Calculated properties

Si0.5Ge0.5(100)-(2×1), with one Cl on each dimer atom, surface Ge atom (bonded to Cl and 2 Si, and to O of the adsorbate; 2.1 Å below the adsorbate-free surface's top heavy atom) beside reacted RuO4 (split into O2Ru (on Ge and Si), O (on Ge and Si) and O (on Si)), coverage 0.82 per nm²; r2SCAN ΔSCF on r2SCAN+rVV10 geometries (remark: its lab check passed, but had no case like this; one random arrangement of the alloy; a 3p hole stands in for the 3d one; other products may be lower); Ge 3d5/2 BE (vs. E<sub>vac</sub> of the adsorbate-free surface, one-point calibration to experiment) 36.18 eV; Ge 3d5/2 binding energy shift relative to the substrate peak 1.20 eV; Ge 3d5/2 BE shift from the substrate line (initial-state part only) 0.68 eV; final-state contribution to the Ge 3d5/2 core-level shift relative to the substrate peak 0.52 eV
a-InGaZnO (In:Ga:Zn = 2:1:3), O atom (bonded to 2 In and 3 Zn; to 1 In and 3 Zn without the defect; 3.54 Å from the defect) at an O vacancy holding one H (charge +1; as H on metal; the missing O was bonded to 1 Ga and 3 Zn; nearest metals Zn at 1.8 Å, Zn at 2.0 Å, Zn at 2.3 Å, Ga at 2.9 Å and Zn at 3.4 Å); HSE06 on r2SCAN geometries (remark: such values missed their lab check; a learned potential made the glass); ¹⁷O quadrupole coupling C_Q (eQV_zz/h) 1.68 MHz
clean Ru(0001), band of the C-H stretch of CH bonded to two C and two Ru (2 modes per cell) at the reacting site after the step RuCp2 → C10H9Ru* + H* (RuCp2 dissociates at a C-H bond of a ring), cell area 1.0 nm²; rev-vdW-DF2 (remark: the product may have lower forms); average bond length for the stretching mode 1.094 Å
adsorbate cyclo[C(CH<sub>2</sub>CH<sub>3</sub>)(SiCl<sub>2</sub>)CHCHCHCH] on a CoSi<sub>2</sub>(110) slab with Co and Si both in the terminating layer; RPBE//rev-vdW-DF2 (remark: the same calculation in rev-vdW-DF2 missed its lab check); formation energy ΔE<sub>f</sub> with respect to gaseous CH<sub>4</sub>, SiH<sub>4</sub>, HCl and H<sub>2</sub> 6.79 eV
amorphous GaZnO_x (Ga/Zn = 1/2), Ga atom (bonded to 4 O; 3.35 Å from the defect) at an O vacancy holding one H (charge -1; as H on metal; the missing O was bonded to 1 Ga and 3 Zn; nearest metals Ga at 1.8 Å, Zn at 2.1 Å, Zn at 2.2 Å, Zn at 2.8 Å and Zn at 3.2 Å); LAK on r2SCAN geometries (remark: such values missed their lab check; a learned potential made the glass; metals trap two of the electrons, and in HSE06 such forms are almost never as stable as charge +1); C_Q(⁷¹Ga) 20.9 MHz
rhombohedral LaAlO3 (R-3c), N on O's site, net spin 2 μB at charge +1 and 1 μB at charge 0; DD-r2SCAN (remark: one charge is never the lowest (negative U); the spin is unsure; such values missed their lab check); vertical photoluminescence energy for electron capture at charge +1 3.37 eV; E<sub>abs</sub> for electron photoemission to the conduction band from q = 0 (vertical) 5.54 eV; vertical photoluminescence energy for hole capture at charge 0 0.70 eV; E<sub>opt</sub> (vertical), hole photoionization to the valence band from charge +1 2.87 eV
ferroelectric o-phase (Pca21) HfO<sub>2</sub> (001) layer between two grounded Mo-terminated MoN (0001) contacts, 8-cation-layer monodomain film, abrupt interfaces, NiAs-type MoN electrodes strained to match, cubic fluorite as the polarization reference; RPBE on r2SCAN+rVV10 geometries (remark: the same calculation in r2SCAN+rVV10 missed its lab check; the electrode is strained by up to 5.7%; includes any change in the interface's bonding); electron barrier with polarization pointing away from the electrode minus that with it pointing toward the electrode -0.63 eV
melt-quenched amorphous InGaZnO<sub>4</sub> (quench rate 3 K/ps), Zn atom (neighbours O at 1.94, 1.99, 2.00 and 2.02 Å; nearest metal Zn at 3.04 Å; 2.17 Å from the defect) at an O vacancy (charge +2; the missing O was bonded to 2 Ga and 2 Zn; nearest metals Ga at 2.1 Å, Zn at 2.2 Å, Zn at 2.3 Å, Ga at 2.4 Å and In at 3.4 Å); r2SCAN ΔSCF (remark: not checked against measurements; a learned potential made the glass; without the cell's charged background, about 0.2 eV higher per unit of positive charge); ΔBE(Zn 2p) relative to the Zn mean in the defect-free film 0.22 eV
Zn segregated to the coincidence interface between Cu(111) and C-terminated 3C-SiC(-1-1-1), 1 solute per 0.72 nm², 13:9 surface unit cell match, twist angle 13.9°, SiC strain -1.4% and -1.4%; RPBE (remark: the same calculation in r2SCAN missed its lab check; an idealized interface, with no sites tried inside the SiC; includes a transfer of charge that parted faces wouldn't have); change in ideal work of separation per segregant atom, Rice-Wang thermodynamic model, segregant on the SiC fracture surface (negative if embrittling) -0.50 eV
reaction [CH3][N]1[SiH]2[N]([CH3])[C]12[CH3]* → cyclo[C(CH3)N(CH3)SiHN(CH3)]* on Co(0001); harmonic transition-state theory on rev-vdW-DF2 (remark: this method missed its lab check on barriers; it probably has a faster way to split; an earlier saddle may be higher; further bonds break past the saddle); decadic logarithm of the forward rate coefficient in s⁻¹ at 200 °C 3.6; decadic logarithm of the forward rate coefficient in s⁻¹ at 300 °C 4.6; decadic logarithm of the forward rate coefficient in s⁻¹ at 400 °C 5.3; 300 °C reverse rate constant, log10(k/s⁻¹) 10.4; common logarithm of the reaction probability per molecule striking the surface from the gas at 300 °C 0.0
amorphous Si2N2O with 1.7 NH2, 3.4 OH and 3.4 NH per nm², reaction NH2* + H2O → OH* + NH3 (surface group's replacement), 1.18 nm² supercell; r2SCAN+rVV10 (remark: its edge-sharing tetrahedra may be unusually reactive; one patch of a glass that a learned potential made); highest occupied orbital energy E<sub>HOMO</sub> of the reacted slab (vacuum level at zero, any gaseous product desorbed) -5.77 eV; lowest unoccupied energy level of the product slab with respect to vacuum, without any gaseous by-product -1.41 eV; Δμ<sub>z</sub> per cell (z outward, surface after the step minus surface before, any gaseous product removed) -0.11 e Å
free-standing Hf<sub>0.5</sub>Zr<sub>0.5</sub>O<sub>2</sub> slab (parent phase: polar orthorhombic Pca21, orientation: (001), cation layers: 6), P along c, Hf and Zr in alternate planes, 1×2 periodicity, 2 OH⁻ on the positive polar surface and 2 H⁺ on the negative polar surface, doping 1 Ba_Hf and 1 V_O per 53 Å², dopant sites in the top cation layer of the positive polar surface; LDA on r2SCAN+rVV10 geometries (remark: not checked against measurements; includes a lasting rearrangement of the host); ΔE<sub>sol</sub> per Ba, B1 BaO → m-HfO<sub>2</sub> -1.889 eV per Ba
a-InGaZnO (In:Ga:Zn = 2:1:1), O atom (bonded to 3 In and 1 Ga; 3.55 Å from the defect) at interstitial H (charge +1; as a hydroxyl; nearest metals Ga at 2.3 Å, In at 2.6 Å, In at 2.8 Å, Ga at 3.1 Å and In at 3.2 Å); LAK on r2SCAN geometries (remark: such values missed their lab check; a learned potential made the glass; includes a lasting rearrangement of the glass); ¹⁷O quadrupole coupling C_Q (eQV_zz/h) 2.46 MHz
cubic-derived (Fm-3m) ZrO<sub>2</sub> (111) film with 5 layers of metal ions and vacuum on both sides, with +3% biaxial strain applied, bare faces, no symmetry breaking allowed; r2SCAN+rVV10 (remark: not checked against measurements; keeps its phase only while its symmetry is held); in-plane surface stress τ in the direction of the 7.40 Å cell vector (positive in tension) 5.27 N/m; surface stress perpendicular to the 7.40 Å cell edge (tensile positive) 5.26 N/m; surface shear stress magnitude along the 7.40 Å cell vector 0.01 N/m
beta-Ga<sub>2</sub>O<sub>3</sub>, complex of a H interstitial defect and O-site N, 3-fold Ga-coordinated O site, mean distance 1.87 Å, total magnetic moment 1 μB for q = +1 and 0 μB for q = 0, metastable configuration for q = 0; DFT-HSE06 (remark: one charge is never the lowest (negative U); the host also self-traps holes; such barriers missed their lab check, and real ones can be far lower); classical barrier for hole capture at charge state 0 (configuration-coordinate diagram) 0.60 eV; E<sub>b</sub> (Marcus), hole capture, q = 0 0.51 eV
clean (110)-oriented AlAs surface, neutral N atom on As's site, 1.36 nm² surface cell; HSE06-D3(BJ)//r2SCAN+rVV10 (remark: r2SCAN+rVV10 missed its lab check); ΔE<sub>seg</sub>(L6→L1, the top layer), negative for favourable segregation -0.56 eV; E<sub>seg</sub>(6→2), negative = favourable -0.40 eV; segregation energy from the 6th to the 3rd atomic layer, negative if favorable 0.09 eV; energy change on moving the atom from the sixth to the fourth layer -0.05 eV
β-Si3N4(0001) with 6.0 NH2 and 6.0 NH per nm², band of the wag of NH2 bonded to Hf and Si (the 3rd highest in wavenumber of 4 such; one mode per cell) at the reacting site after the step N-H* + HfI4 → N-HfI3* + HI, 1.5 nm² cell; r2SCAN+rVV10 (remark: the product may have lower forms); portion of the band attributable to the stated motion 73 %
a-InGaZnO (In:Ga:Zn = 1:3:6), Zn atom (bonded to 4 O; 2.56 Å from the defect) at interstitial H (charge -1; as a hydroxyl; nearest metals Ga at 2.3 Å, Zn at 2.3 Å, Zn at 2.6 Å, Zn at 2.7 Å and Zn at 2.8 Å); DFT-r2SCAN (remark: not checked against measurements; a learned potential made the glass; metals trap two of the electrons, and in HSE06 such forms are almost never as stable as charge +1; without the cell's charged background, about 0.2 eV higher per unit of positive charge; with the core hole its sign may differ); initial-state contribution to the Zn 1s binding energy shift from the average over Zn atoms in the defect-free film 0.05 eV; Zn 1s BE shift (initial state only, same atom, defective minus pristine) -0.23 eV
diamond-cubic Ge (Fd-3m), complex of a F interstitial defect and a lattice vacancy, lowest formation energy configuration for each q; DFT-HSE06; hydrostatic strain-induced shift in formation energy for charge state q = +1 at ΔV/V = -1.5%, with E<sub>F</sub> at the valence band maximum -22 meV; hydrostatic strain-induced shift in formation energy for charge state q = +1 at ΔV/V = +1.5%, with E<sub>F</sub> at the valence band maximum 4 meV; E<sub>form</sub>(ε = -1%) − E<sub>form</sub>(ε = 0), uniaxial σ ∥ [110], q = +1, E<sub>F</sub> = E<sub>V</sub>, lowest-energy orientation -48 meV; E<sub>form</sub>(ε = +1%) − E<sub>form</sub>(ε = 0), uniaxial σ ∥ [110], q = +1, E<sub>F</sub> = E<sub>V</sub>, lowest-energy orientation -7 meV
clean GaSb(110) surface, etch step (*Sb)2(*SbBr)GaBr → the surface without it + GaBr(g) (GaBr leaving; once the site has reacted with 1 Br2), 1.58 nm² surface cell; RPBE//r2SCAN+rVV10 (remark: not checked against measurements; it's only for a move to another site; the saddle may be that of another motion); ΔE‡ 1.33 eV; reverse barrier from the adsorbed products 0.89 eV; effective activation energy E<sub>a</sub>,eff (largest uphill climb from any state to a later one, desorption included) 1.33 eV
amorphous GaZnO_x (Ga/Zn = 1/1), O atom (neighbours Ga at 1.88 Å (which has 4 O), Ga at 1.91 Å (4 O), Zn at 1.91 Å (3 O); 2.35 Å from the defect) at an O vacancy (charge +2; the missing O was bonded to 1 Ga and 3 Zn; nearest metals Ga at 2.1 Å, Zn at 2.2 Å, Zn at 2.3 Å, Zn at 2.4 Å and Zn at 3.7 Å); r2SCAN with a full core hole (remark: such values missed their lab check; a learned potential made the glass); ΔE<sub>onset</sub> (O K-edge XAS, relative to the same atom without the defect) 0.17 eV; O K-edge absorption centroid shift relative to the same atom without the defect 0.11 eV
amorphous InZnO_x (In/Zn = 1/5), O atom (of a hydroxyl; neighbours Zn at 2.04 Å (which has 4 O), Zn at 2.06 Å (4 O), In at 2.47 Å (6 O); H at 0.989 Å; 0.99 Å from the defect) at interstitial H (charge +1; as a hydroxyl; nearest metals Zn at 2.4 Å, Zn at 2.4 Å, Zn at 2.5 Å, In at 2.7 Å and Zn at 2.7 Å); r2SCAN with a full core hole (remark: such values missed their lab check; a learned potential made the glass); ΔE<sub>onset</sub> (O K-edge XAS, relative to the same atom without the defect) 1.70 eV; O K-edge absorption centroid shift relative to the same atom without the defect 1.09 eV
InP (F-43m), N on P's site at the In core of the 90° Shockley partial, Burgers vector 1/6⟨112⟩, line along ⟨110⟩, glide plane (111), core structure: glide set, with the double-period reconstruction, one defect per 16.7 Å of line; HSE06 on r2SCAN geometries (remark: the same calculation in r2SCAN missed its lab check in Si); defect–dislocation binding energy at E<sub>F</sub> = E<sub>V</sub> + 0.82 eV, positive for attraction 0.48 eV; defect–dislocation binding energy at E<sub>F</sub> = E<sub>V</sub> + 1.35 eV, positive for attraction 0.47 eV
aqueous oxidation of the Si-H bond of Si-H on the dimer of a nine-atom cage cut from Si(100) and capped with H (a cluster model of silicon) by H2SO5, 1 mol dm⁻³ preassociated etchant, 3 further water molecules treated explicitly, oxidation in one elementary step; B3LYP-D4/C-PCM (remark: this method missed its lab check; B3LYP-D4 and ωB97M-V disagree, so the saddle may be misplaced); ΔG(lower → upper point) at T = 25 °C using the barrier-determining pair from ωB97M-V 97.7 kJ/mol